First-principles data

AgCoCu5 (I4mm), Vac_Cu^0 center (site 1 of 5), 35-site supercell
functional: DFT (r2SCAN)
average outward movement of the atoms coordinating the defect site: -0.036 angstrom
maximum atomic displacement in the host lattice: 0.074 angstrom

Cd6S2SeTe3 (P3m1), Se_Te^0 center (site 1 of 3), 36-site supercell
functional: DFT (r2SCAN)
average outward movement of the atoms coordinating the defect site: -0.139 angstrom
maximum atomic displacement in the host lattice: 0.143 angstrom

CMoNNb (P-6m2), Vac_Mo^0 center, 32-site supercell
functional: DFT (r2SCAN)
average outward movement of the atoms coordinating the defect site: 0.057 angstrom
maximum atomic displacement in the host lattice: 0.210 angstrom

Br6MnRb4 (R-3c), Vac_Rb^0 center (8-fold site), 44-site supercell
functional: DFT (r2SCAN)
average outward movement of the atoms coordinating the defect site: 0.081 angstrom
maximum atomic displacement in the host lattice: 0.260 angstrom

Ba3Cl2Si (Immm), Vac_Cl^0 center, 30-site supercell
functional: DFT (r2SCAN)
average outward movement of the atoms coordinating the defect site: 0.010 angstrom
maximum atomic displacement in the host lattice: 0.033 angstrom

Al6As3PSb2 (P3m1), Vac_As^0 center (site 1 of 3), 48-site supercell
functional: DFT (r2SCAN)
average outward movement of the atoms coordinating the defect site: -0.397 angstrom
maximum atomic displacement in the host lattice: 1.171 angstrom

Al5CoCuNi3 (P4mm), Vac_Ni^0 center (site 2 of 3), 40-site supercell
functional: DFT (r2SCAN)
average outward movement of the atoms coordinating the defect site: -0.062 angstrom
maximum atomic displacement in the host lattice: 0.068 angstrom

Al3CuRu (I4mm), Ru_Cu^0 center, 25-site supercell
functional: DFT (r2SCAN)
average outward movement of the atoms coordinating the defect site: -0.012 angstrom
maximum atomic displacement in the host lattice: 0.057 angstrom

ordered Hf0.5Ti0.5GeO4 (Imm2), Ti_Ge^0 center (site 2 of 2), 24-site supercell
functional: hybrid DFT (HSE06)
average outward movement of the atoms coordinating the defect site: 0.041 angstrom
maximum atomic displacement in the host lattice: 0.066 angstrom

CoIr3Si2 (Pmc2_1), Vac_Ir^0 center (next to 8 Ir and 5 Si), 24-site supercell
functional: DFT (r2SCAN)
average outward movement of the atoms coordinating the defect site: -0.037 angstrom
maximum atomic displacement in the host lattice: 0.207 angstrom

Al2Ga2NP3 (R3m), P_N^0 center, 32-site supercell
functional: DFT (r2SCAN)
average outward movement of the atoms coordinating the defect site: 0.264 angstrom
maximum atomic displacement in the host lattice: 0.264 angstrom

S7Se3Sn4Ta (P3m1), Sn_Se^0 center (site 2 of 3), 45-site supercell
functional: r2SCAN+D3(BJ)
average outward movement of the atoms coordinating the defect site: 0.128 angstrom
maximum atomic displacement in the host lattice: 0.907 angstrom

MoNbP3Ta (Cm), Mo_Ta^0 center, 36-site supercell
functional: DFT (r2SCAN)
average outward movement of the atoms coordinating the defect site: -0.024 angstrom
maximum atomic displacement in the host lattice: 0.035 angstrom

Hf5Zn3 (P4/mmm), Vac_Zn^0 center (8-fold site), 32-site supercell
functional: DFT (r2SCAN)
average outward movement of the atoms coordinating the defect site: -0.091 angstrom
maximum atomic displacement in the host lattice: 0.102 angstrom

Ba2HgSb2 (Cmc2_1), Vac_Hg^0 center, 30-site supercell
functional: DFT (r2SCAN)
average outward movement of the atoms coordinating the defect site: 0.097 angstrom
maximum atomic displacement in the host lattice: 0.336 angstrom

WMo5N6 (R32), neutral W vacancy, 48-atom cell
functional: DFT (r2SCAN)
average outward movement of the atoms coordinating the defect site: 0.079 angstrom
maximum atomic displacement in the host lattice: 0.132 angstrom

CuCr2O4 (Fd-3m), neutral Cr-on-Cu antisite, 28-atom cell
functional: DFT (r2SCAN)
average outward movement of the atoms coordinating the defect site: -0.088 angstrom
maximum atomic displacement in the host lattice: 0.093 angstrom

Al2Fe3V3 (R3m), Va_Fe^0 center (site 3 of 3), 32-site supercell
functional: DFT (r2SCAN)
remark: doubtful: a label or description may not fit the structure that was computed
average outward movement of the atoms coordinating the defect site: -0.001 angstrom

Sc4In3N7 (Immm), neutral Sc vacancy (site 2 of 2), 28-atom cell
functional: DFT (r2SCAN)
average outward movement of the atoms coordinating the defect site: 0.150 angstrom
maximum atomic displacement in the host lattice: 0.162 angstrom

O8Ti2VW (Cmmm), W_Ti^0 center, 24-site supercell
functional: DFT (r2SCAN)
remark: not the ground state
average outward movement of the atoms coordinating the defect site: -0.004 angstrom
maximum atomic displacement in the host lattice: 0.067 angstrom

V5RuSi2 (P-4m2), neutral V vacancy (site 2 of 2), 32-atom cell
functional: DFT (r2SCAN)
average outward movement of the atoms coordinating the defect site: 0.001 angstrom
maximum atomic displacement in the host lattice: 0.140 angstrom

Ba3MnO9Ti2 (P-3m1), Vac_O^0 center (next to 2 Ti), 45-site supercell
functional: DFT (r2SCAN)
average outward movement of the atoms coordinating the defect site: 0.244 angstrom
maximum atomic displacement in the host lattice: 0.308 angstrom

ordered Sn0.3Ge0.7 (Imm2), Vac_Sn^0 center (site 3 of 3), 30-site supercell
functional: DFT (r2SCAN)
average outward movement of the atoms coordinating the defect site: -0.368 angstrom
maximum atomic displacement in the host lattice: 0.400 angstrom

BiCsO2 (C2/c), Vac_Bi^0 center, 32-site supercell
functional: hybrid DFT (HSE06)
average outward movement of the atoms coordinating the defect site: 1.199 angstrom
maximum atomic displacement in the host lattice: 2.670 angstrom